[HSE06+D3(BJ)//r2SCAN+rVV10] α-MoO3(010)-supported Mo_6 cluster (bare support), putative global minimum, unreacted with the surface (remark: the same calculation in r2SCAN+rVV10 missed its lab check; an atom lies within the surface; includes a change of depth between the clusters; a larger cell may hold a lower, longer shape; the program warned about an electronic state): energy to split into adsorbed clusters of 4 and 2 atoms = -1.07 eV